DFT results

Compound & Symmetry & Case & Functional & Remark & Result \\
\hline
CMoW & R3m & - & PW91 & - & electronic DOS in a window of about ±0.2 eV centered on the Fermi energy 0.503 states/eV per atom; ⟨vF⟩ 5.669 10⁵ m/s \\
Cd3Pd & Pm-3m & (111)-oriented surface, 9.6 Å film & DFT-LDA & doubtful & electronic DOS in a window of about ±0.2 eV centered on the Fermi energy 0.522 states/eV per atom \\
Nb & - & (110) film, about 9 Å thick & DFT (PBE) & - & electronic DOS in a window of about ±0.2 eV centered on the Fermi energy 1.338 states/eV per atom \\
LaNiSi & I41md & - & RPBE & - & electronic DOS in a window of about ±0.2 eV centered on the Fermi energy 0.765 states/eV per atom \\
CoCu2 & Fm-3m & (311)-oriented surface, 4.9 Å film & r2SCAN meta-GGA & - & electronic DOS in a window of about ±0.2 eV centered on the Fermi energy 0.464 states/eV per atom; DOS spin polarization near EF -41.75 %; highest spin moment of any atom 2.016 μB \\
CN2NbW2 & P-6m2 & - & DFT-LDA & - & electronic DOS in a window of about ±0.2 eV centered on the Fermi energy 0.286 states/eV per atom; modulus of rigidity (Hill average) 259.2 GPa; VRH Young's modulus 640.1 GPa; C11 726.1 GPa; C12 213.0 GPa; C13 216.2 GPa \\
CuZr2 & I4/mmm & (001)-oriented surface, 16.6 Å film & r2SCAN meta-GGA & - & electronic DOS in a window of about ±0.2 eV centered on the Fermi energy 1.268 states/eV per atom \\
Au & - & (111)-oriented surface, 21.2 Å film & DFT (PBEsol) & - & electronic DOS in a window of about ±0.2 eV centered on the Fermi energy 0.301 states/eV per atom \\
NiPdSi2 & Pmc2_1 & (010)-oriented surface, 17.8 Å film & DFT (PBEsol) & - & electronic DOS in a window of about ±0.2 eV centered on the Fermi energy 0.424 states/eV per atom \\
CrB-type CaSi & - & (100)-oriented surface, 9.0 Å film & r2SCAN meta-GGA & - & electronic DOS in a window of about ±0.2 eV centered on the Fermi energy 0.483 states/eV per atom \\
Mo5W2 & C2/m & - & DFT (PBEsol) & - & electronic DOS in a window of about ±0.2 eV centered on the Fermi energy 0.565 states/eV per atom \\
FeNiB2 & Pmc21 & (010) surface, 7.8 Å film & DFT-LDA & doubtful & electronic DOS in a window of about ±0.2 eV centered on the Fermi energy 0.752 states/eV per atom \\